First-principles data

Task: estimate the r²SCAN with HSE06 band edges result for interstitial C in wurtzite GaN (P63mc) (with the pure elements as reservoirs) (remark: a lower state may be missing; not checked against measurements).
Answer: formation energy with Fermi level in mid gap 5.08 eV and most stable charge with Fermi level in mid gap 1 e

Q: What does r²SCAN give for a free-standing 0.94 nm diameter [111] nanowire of wolfram (#229) (12 atoms per repeat, 300 K, current along the wire) (remark: not checked against measurements)?
A: The ballistic conductance is 10.3 G₀, the ballistic conductance per cross-sectional area is 1.14 ×10¹⁵ S/m², the ratio to the bulk's ballistic conductance per area is 1.37 and the ratio to the bulk's conductivity (at the same constant relaxation time) is 0.766.

Q: What does LDA give for wz-GaN:Zn,Nb with 33.3% Zn and 16.7% Nb as percentages of all cation sites (stress-free, one quasi-random Ga24Zn16Nb8N48 cell, single domain) (remark: not checked against measurements)?
A: The piezoelectric constant e33 is 1.72 C/m², the piezoelectric constant e31 is -0.48 C/m², the piezoelectric constant e15 is -0.19 C/m² and the piezoelectric constant e31,f of a clamped film is -1.25 C/m².

Task: estimate the rev-vdW-DF2 result for the reaction Mo(CH2CHCH2)4(g) + 2 chd(g) → Mo(s) + 2 C6H6(g) + 4 CH3CHCH2(g) (chd: 1,3-cyclohexadiene) (remark: this method missed its lab check, putting depositions too far uphill).
Answer: electronic reaction energy -2.48 eV, reaction free energy with each gas at 1 bar (200 °C) -5.41 eV, reaction free energy with each gas at 1 bar (300 °C) -5.99 eV and reaction free energy with each gas at 1 bar (400 °C) -6.55 eV

Q: What does RPBE//r²SCAN+rVV10 give for initially bare NiSi(010), in the setting Pnma, whose b is the shortest axis, after adsorbing 14.2 Cl per nm² (1.13 nm² cell) (remark: a rebuilt layer, which a real surface needn't reach; the starting surface has a lower form)?
A: The work function is 4.51 eV and the change in work function from the unmodified surface is -0.04 eV.

Task: estimate the PBE0-D3(BJ)/SMD//B3LYP-D4 result for the aqueous cleavage of the Si-H bond of Si(OSiH3)3-H (a cluster model of silicon's native oxide) by water (helped by HF) (3 further explicit waters, etchant at 1 mol/L, associative path) (remark: this method missed its lab check).
Answer: Gibbs energy of the reactant complex relative to the separated reactants (25 °C) 36.1 kJ/mol, Gibbs energy of the first transition state relative to the separated reactants (Si-O forms and 2 H transfers, 25 °C) 97.3 kJ/mol, Gibbs energy of the intermediate relative to the separated reactants (adduct, 25 °C) 89.0 kJ/mol, Gibbs energy of the second transition state relative to the separated reactants (Si-H breaks and 2 H transfers, 25 °C) 109.1 kJ/mol and Gibbs energy of the product complex relative to the separated reactants (25 °C) -47.4 kJ/mol

Q: What does ωB97M-V//ωB97X-D3(BJ) give for gaseous SrI2 (name: strontium diiodide) (remark: not checked against measurements; probably a little low, as the bonds to iodine come out too short)?
A: The vertical electron affinity is 0.94 eV and the anion vertical detachment energy is 1.26 eV.

Q: What does r²SCAN ΔSCF give for a H_i-O_i pair in monoclinic zirconium(IV) oxide (#14) (charge -1, atom: Zr with 8 O at 2.07 to 2.34 Å, 2.2 Å from the defect) (remark: such values missed their lab check, which had only other elements)?
A: The core-level Zr 3d binding-energy shift (relative to the perfect crystal) is -0.28 eV, the initial-state part of the Zr 3d shift (relative to the perfect crystal) is -0.23 eV and the final-state (screening) part of the Zr 3d shift (relative to the perfect crystal) is -0.05 eV.

Task: estimate the PBEsol on HSE06 geometries result for Sc_In in bixbyite diindium trioxide (#206) (charge +1, spin 1/2, on the In site with 6 O at a mean 2.19 Å, about C1 symmetry, nucleus: In with 6 O at 2.14 to 2.35 Å, 2.35 Å from the atom with the most spin, mean of 2 alike).
Answer: quadrupole coupling eQVzz/h of ¹¹⁵In 165 MHz and net spin on the atom (in its Voronoi cell) -0.001 electrons

Q: What does HSE give for Gd,Ga-codoped polar orthorhombic (Pca2_1) Hf0.5Zr0.5O2 with Gd on 6.25% and Ga on 6.25% of the cation sites and compensating vacancies on 3.12% of the O sites (stress-free, one quasi-random Hf14Zr14Gd2Ga2O62 cell) (remark: not checked against measurements)?
A: The mean optical permittivity is 4.43.

Q: What does HSE give for a Zn_Ga-Zn_Ga pair in indium gallium zinc oxide (#10) (Ga and Zn ordered in rows, charge +1, spin 3/2, about Cs symmetry, nucleus: In with 6 O at 2.15 to 2.23 Å, 6.59 Å from the atom with the most spin)?
A: The quadrupole coupling eQVzz/h of ¹¹⁵In is 181 MHz, the field-gradient asymmetry η is 0.46, the net spin on the atom (in its Voronoi cell) is -0.001 electrons, the net s spin on the atom (in its PAW sphere) is -0.002 electrons, the net p spin on the atom (in its PAW sphere) is -0.001 electrons and the net d spin on the atom (in its PAW sphere) is 0.001 electrons.

Q: What does r²SCAN+rVV10 give for antipolar orthorhombic (Pbca) Hf0.5Zr0.5O2 with Sc on 6.25% of the cation sites, compensating vacancies on 1.56% of the O sites and uncompensated vacancies on 1.56% of the O sites (stress-free, one quasi-random Hf15Zr15Sc2O62 cell) (remark: not checked against measurements)?
A: The shortest edge of the pseudocubic cell is 5.014 Å, the middle edge of the pseudocubic cell is 5.065 Å and the longest edge of the pseudocubic cell is 5.230 Å.

Task: estimate the GGA-PBEsol result for C_Sn in rutile tin(IV) oxide (neutral, C relaxed off the site, like an interstitial beside a vacancy).
Answer: on-site force constant of C (softest direction) 19.7 eV/Å², on-site force constant of C (intermediate direction) 59.1 eV/Å² and on-site force constant of C (stiffest direction) 65.8 eV/Å²

Q: What does r²SCAN+rVV10 give for Y,Gd-codoped polar orthorhombic (Pca2_1) ZrO2 with Y on 6.25% and Gd on 6.25% of the cation sites and compensating vacancies on 3.12% of the O sites (stress-free, one quasi-random Zr28Y2Gd2O62 cell) (remark: a more distorted form of the stress-free polar phase is lower)?
A: The mean Bader charge of Y is 2.25 e, the mean Bader charge of Zr is 2.68 e, the mean Bader charge of Gd is 2.22 e and the mean Bader charge of O is -1.35 e.

Task: estimate the RPBE//r²SCAN+rVV10 result for the reaction Zn* + 2 F* + 2 C2H6(g) → Zn vacancy + Zn(C2H5)2(g) + 2 HF(g) at a top Zn atom (originally bonded to 4 F and 1 O) on fluorinated hexagonal wurtzite (P6_3mc) ZnO(10-10) with 11.9 F/nm² (1.34 nm² cell) (remark: r2SCAN+rVV10 missed its lab check on which materials etch; the surface is metastable, as it has a lower form).
Answer: overall reaction energy per atom removed 3.36 eV

Q: What does HSE06-D3//r²SCAN+rVV10 give for AlCl3 adsorption on AlN(10-10) bearing Al–OH and N–H terminations, one per top atom (coverage 1.08 per nm², intact) (remark: not checked against measurements; counts from the monomer, though the vapour can be largely dimers; the surface is metastable, as it has a lower form; a bond of the surface opens)?
A: The adsorption energy (negative if bound) is -2.40 eV.

Task: estimate the r²SCAN ΔSCF on r²SCAN+rVV10 geometries result for an O atom (in C2H8HfInO3; bonded to Hf and In; accepting an H bond from O) of the adsorbed product of the step Hf-O-H* + InMe3 → Hf-O-InMe2* + CH4 (earlier: HfCl4 binds at O-H and loses Cl as HCl, then H2O replaces the grafted group's Cl with OH, releasing HCl (three times)) on (101)-oriented α-cristobalite SiO2 with a single-silanol surface concentration of 4.9 × 10¹⁴ cm⁻² (coverage 0.61 per nm²) (remark: its lab check passed, but had no case like this; the product may have lower forms).
Answer: core-level O 1s binding energy (from the vacuum level of the adsorbate-free surface, calibrated to one measured line) 535.51 eV, core-level O 1s binding-energy shift (relative to the substrate's own line) -2.46 eV, initial-state part of the O 1s shift (relative to the substrate's own line) -1.29 eV and final-state (screening) part of the O 1s shift (relative to the substrate's own line) -1.17 eV

Q: What does HSE06-D3(BJ)//r²SCAN+rVV10 give for the ligand transfer F* + BCl3 → Cl* + BFCl2, which hands Cl to a top Al atom (originally bonded to 3 O and 3 F; already with 2 Cl in place of as many F) on fluorinated alpha-Al2O3(0001), 15.3 F/nm² (1.37 nm² cell) (remark: r2SCAN+rVV10 missed its lab check on barriers; a lower path may exist; a surface atom is also pulled from its site)?
A: The activation barrier (from the adsorbed state) is 2.13 eV, the transition-state energy (relative to the separated reactants) is 1.71 eV, the reverse barrier (from the adsorbed products) is 0.54 eV and the overall barrier (largest rise from any state to a later one, desorption included) is 2.13 eV.

Q: What does rev-vdW-DF2 give for the loss of one H atom from adsorbed CH3OH to the Ru(0001) surface, leaving CH2OH* and H* (remark: not checked against measurements)?
A: The reaction energy (each species adsorbed separately) is -0.25 eV.

Q: What does r²SCAN-D4//ωB97X-D3(BJ) give for the gas-phase dissociative ionization e⁻ + GaMe(NEt2) → GaMe + NEt2⁺ (rearranged) + 2 e⁻ (remark: not checked against measurements)?
A: The thermochemical threshold energy at 0 K is 6.80 eV.

Q: What does ωB97X-D3(BJ) give for the transition state of the gas-phase ligand exchange Nb((CH3)3CN)(N(CH3)2)3 + AlH3 → NbH((CH3)3CN)(N(CH3)2)2 + AlH2(N(CH3)2) (singlet path, step 2 of 2)?
A: The Al-N distance (bond that the reaction forms) is 1.92 Å and the Al-N Mayer bond order (bond that the reaction forms) is 0.70.

Q: What does PBE0-D3(BJ) give for gaseous BiH2(nPr)?
A: The dipole moment is 0.91 D, the HOMO energy is -6.94 eV, the calculated HOMO-LUMO gap is 6.41 eV, the zero-point energy is 277.8 kJ/mol, the standard entropy at 298 K is 354 J/(mol K) and the harmonic wavenumber of the strongest infrared band is 1812 cm-1.

Q: What does ωB97X-D3(BJ) give for gaseous Al(CH2tBu)Cl2 (name: dichloro(neopentyl)aluminium)?
A: The Hirshfeld charge on the Al atom is 0.50 e, the Hirshfeld charge on the neopentyl ligand is -0.07 e and the Hirshfeld charge on each Cl atom is -0.22 e.

Task: estimate the LDA result for wurtzite AlN doped with 8.33% Ga on the cation sites (stress-free, one quasi-random Al44Ga4N48 cell) (remark: the same calculation in r2SCAN+rVV10 missed its lab check).
Answer: optical permittivity perpendicular to c 4.53 and optical permittivity along c 4.75

Task: estimate the r²SCAN-D4//ωB97X-D3(BJ) result for gaseous SFBr (name: bromofluorosulfur) (remark: not checked against measurements).
Answer: vertical ionization energy 9.34 eV, vertical electron affinity 0.41 eV, adiabatic electron affinity 2.12 eV and anion vertical detachment energy 3.27 eV

Q: What does HSE06-D3//r²SCAN+rVV10 give for Si2H6 on clean Si(100)-p(2×2) with buckled dimers (coverage 0.85 per nm², intact) (remark: the same calculation in r2SCAN+rVV10 missed its lab check; at best metastable, as a reacted form is lower in r2SCAN+rVV10)?
A: The adsorption energy (negative if bound) is -0.84 eV.

Task: estimate the LAK with a full core hole on r²SCAN geometries result for an O atom (neighbours Ga at 1.86 Å (which has 4 O), Ga at 2.06 Å (4 O), In at 2.18 Å (6 O), In at 2.33 Å (6 O); 2.35 Å from the defect) at an O vacancy (charge 0; the missing O was bonded to 1 In and 2 Ga; nearest metals Ga at 1.6 Å, In at 1.7 Å, Ga at 2.4 Å, Zn at 2.6 Å and In at 3.4 Å) in In-Ga-Zn oxide (amorphous, 3:1:1 metal atomic ratio) (1 eV broadening, energy scale calibrated to ZnO's measured peak) (remark: not checked against measurements; a learned potential made the glass).
Answer: peak cross-section of the O K-edge absorption (1st of 2 peaks) 1.20 Mb and peak cross-section of the O K-edge absorption (2nd of 2 peaks) 0.99 Mb

Q: What does r²SCAN with HSE06 band edges give for Cu on Ti's site in Pb2ZrTiO6 (R3m) (remark: such peaks were too low in GaN; this method missed its lab check on levels)?
A: The emission peak if radiative (electron capture at charge -1) is 1.50 eV.

Task: estimate the optB88-vdW//rev-vdW-DF2 result for an adlayer of hfac on Ir(111) (1.61 nm² cell, hfac: hexafluoroacetylacetonate) (remark: not checked against measurements; lies above a mixture of thinner and denser layers in rev-vdW-DF2).
Answer: mean formation energy per adsorbate (1.2 per nm², against H2O(g), CH4(g), HF(g) and H2(g)) 8.22 eV

Task: estimate the r²SCAN + a Boltzmann size-effect model result for MgZn2-type Ru2Sc ((10-11) top surface, current along [-12-10], single crystal with fully diffuse surfaces) (remark: not checked against measurements; its bulk resistivity comes from a calculation that missed its lab check).
Answer: thin-film resistivity at 295 K (5 nm thick) 88.2 μΩ cm, thin-film resistivity at 295 K (10 nm thick) 80.9 μΩ cm and thin-film resistivity at 295 K (20 nm thick) 77.4 μΩ cm

Task: estimate the LDA result for anatase-phase TiO2 with 2 Gd substituted for Ti and 1 O atom removed in a cell of 16 formula units (lowest arrangement found, stress-free, space group P1, the ideal anatase cell's axes a ≤ b, single domain at 0 K and fixed strain) (remark: the same calculation in r2SCAN+rVV10 missed its lab check; the anatase cell is probably only metastable; the cell is polar, so this may be a frozen ferroelectric's response).
Answer: lowest principal static permittivity 20.6, middle principal static permittivity 37.7 and highest principal static permittivity 64.7

Task: estimate the transition-state theory on r²SCAN+rVV10 result for the reaction O-H* + HfCp2Cl2 → O-Hf(C5H5)2Cl* + HCl (HfCp2Cl2 = dichlorobis(cyclopentadienyl)hafnium) at a full inhibitor layer of butanethiol (bound by BuSH + OH* → C4H9S* + H2O; 3.3 per nm²) on a-HfO2 (6.7 OH/nm²) (1.19 nm² cell, gas at 10 Pa) (remark: not checked against measurements; from a constrained structure, not a true saddle; one patch of a glass that a learned potential made; the products lie above the transition state; the top may be a constrained point on the way into the layer; with estimated vibrations).
Answer: log10 of the prefactor of the reaction from the adsorbed state in s⁻¹ (250 °C) 11.4 and log10 of the rate constant of the reaction from the adsorbed state in s⁻¹ (250 °C) -4.4